DFT results

* Co(tmeda)Cl2 adsorbed on Si-terminated CoSi2(111), tmeda: tetramethylethylenediamine: optB88-vdW//rev-vdW-DF2 (remark: the same calculation in rev-vdW-DF2 missed its lab check; some starts fell apart, so it may be short-lived) adsorption energy (negative if bound) -2.01 eV, formation energy (against Co(s), CH4(g), NH3(g), HCl(g) and H2(g)) 2.82 eV
* hydroxylated monoclinic ZrO2(-111), with 4.5 bridging OH per nm², surface O atom (bonded to 3 Zr; 2.8 Å below the surface's top heavy atom; one of 3 alike): r²SCAN ΔSCF on r²SCAN+rVV10 geometries (remark: its lab check passed, but had no case like this) core-level O 1s binding energy (from the vacuum level, calibrated to one measured line) 534.17 eV, core-level O 1s binding-energy shift (relative to the substrate's own line) -0.49 eV, initial-state part of the O 1s shift (relative to the substrate's own line) -0.40 eV, final-state (screening) part of the O 1s shift (relative to the substrate's own line) -0.09 eV
* gas-phase reaction MoO2Cl2(CO) → MoO2Cl2 + CO: CCSD(T)//PBE0-D3(BJ) (remark: a ligand is only loosely held) bond dissociation enthalpy at 298 K 5.2 kJ/mol
* the reaction H2* → 2 H* on Ru(0001) precovered with 7.9 O per nm², 1.02 nm² cell: optB88-vdW//rev-vdW-DF2 (remark: the same calculation in rev-vdW-DF2 missed its lab check on clean surfaces' barriers) activation barrier from the adsorbed reactant 0.20 eV, reverse activation barrier from the separately adsorbed products 0.20 eV, energy of the transition state relative to the gas-phase reactant -0.05 eV, energy of the transition state less that on the clean surface, both relative to the gas 0.34 eV
* low-density amorphous InGaZnO$_{4}$ (5.24 g/cm³), O atom (bonded to 1 In, 1 Ga and 1 Zn; 3.29 Å from the defect) at an O vacancy holding one H (charge -1; as H on metal; the missing O was bonded to 2 Ga and 1 Zn; nearest metals Ga at 1.8 Å, Ga at 1.9 Å, Zn at 2.4 Å, Zn at 3.1 Å and Zn at 3.3 Å): DFT (r2SCAN) (remark: such values missed their lab check; a learned potential made the glass; metals trap two of the electrons, and in HSE06 such forms are almost never as stable as charge +1) quadrupole coupling C_Q of ¹⁷O 4.65 MHz, field-gradient asymmetry η 0.43
* cyclo[CH(SiI$_{2}$)CHCHCHCH]* → Cp(ads) + SiI$_{2}$* on the Si-terminated (111) surface of NiSi$_{2}$: harmonic transition-state theory on rev-vdW-DF2 (remark: this method missed its lab check on barriers; a reactant or product has no intact minimum) log10 of the forward rate constant in s⁻¹ (200 °C) 0.0, log10 of the forward rate constant in s⁻¹ (300 °C) 2.3, log10 of the forward rate constant in s⁻¹ (400 °C) 4.0
* an intermediate of the gas-phase silylation IrCl3 + SiH4 → Ir(SiH3)Cl2 + HCl, triplet, whose only reacting bonds are the old Ir-Cl and the new Ir-Si: ωB97X-D3(BJ) entropy at 298 K and 1 bar relative to the separated reactants -133.8 J/(mol K), Ir-H distance (additional bond between the two reactants) 1.58 Å, Ir-H Mayer bond order (additional bond between the two reactants) 0.72, total Hirshfeld charge on the first reactant's atoms -0.14 e, net spin population on the first reactant's atoms 1.96
* a-Si$_{3}$N$_{4}$ with an areal density of 4.3 per nm² for NH$_{2}$ and 4.3 per nm² for NH, reaction N-H* + MoCl5 → N-MoCl4* + HCl at a full inhibitor layer of dichlorodimethylsilane (bound by SiMe2Cl2 + H* → SiC2H6Cl* + HCl; 2.6 per nm²), 1.16 nm² cell: r²SCAN+rVV10 (remark: not checked against measurements; its edge-sharing tetrahedra may be unusually reactive; one patch of a glass that a learned potential made; the slab has a lower form) reaction energy (from the separated reactants to the separated products) -0.14 eV
* reaction MoH2(EtCp)2* + O* → MoH2(cyclo[C(CH2CH2)CHCHCHCH])(EtCp)* + OH* on Mo(110): harmonic transition-state theory on rev-vdW-DF2 (remark: this method missed its lab check on barriers) log10 of the forward rate constant in s⁻¹ (200 °C, per site at unit coverages) -10.1, log10 of the forward rate constant in s⁻¹ (300 °C, per site at unit coverages) -6.2, log10 of the forward rate constant in s⁻¹ (400 °C, per site at unit coverages) -3.4, log10 of the backward rate constant in s⁻¹ (300 °C, per site at unit coverages) -0.1
* SiHN(CH$_{3}$)$_{2}$ adsorbate on IrSi(011) with Si termination, indexed with axes b < a < c: r²SCAN+rVV10//rev-vdW-DF2 (remark: the same calculation in rev-vdW-DF2 missed its lab check) formation energy (against CH4(g), NH3(g), SiH4(g) and H2(g)) -0.92 eV
* a-InGaZnO (In:Ga:Zn = 10:1:1), In atom (bonded to 4 O; to 5 O without the defect; 3.07 Å from the defect) at an O vacancy holding one H (charge +1; as H on metal; the missing O was bonded to 4 In; nearest metals In at 2.2 Å, In at 2.2 Å, In at 2.5 Å, In at 3.1 Å and Zn at 3.4 Å): LAK on r²SCAN geometries (remark: such values missed their lab check, which had only other elements; a learned potential made the glass) quadrupole coupling C_Q of ¹¹⁵In -336 MHz
* amorphous Si2N2O with 1.7 NH2, 3.4 OH and 3.4 NH per nm², reaction O-H* + MoOCl4 → O-MoOCl3* + HCl, 1.18 nm² cell, gas at 10 Pa: transition-state theory on HSE06-D3(BJ)//r²SCAN+rVV10 (remark: r2SCAN+rVV10 missed its lab check on sticking probabilities; its edge-sharing tetrahedra may be unusually reactive; one patch of a glass that a learned potential made; the adsorbed by-product has given its proton to another atom; the slab has a lower form) log10 of the net rate per site in s⁻¹, ignoring competing reactions (150 °C) 4.2, log10 of the net rate per site in s⁻¹, ignoring competing reactions (250 °C) 4.2, log10 of the net rate per site in s⁻¹, ignoring competing reactions (350 °C) 4.0, log10 of the net rate per site in s⁻¹, ignoring competing reactions (450 °C) 3.6